HSE gives a Ba dopant on a Ti site in ilmenite NiTiO<sub>3</sub> (R-3) (1 in 8) (remark: not the ground state) a calculated ε(lowest unoccupied) − ε(highest occupied) of 1.686 eV, a net spin magnetisation per cell of 14 Bohr magnetons and a maximum site-projected spin moment of 1.741 Bohr magnetons.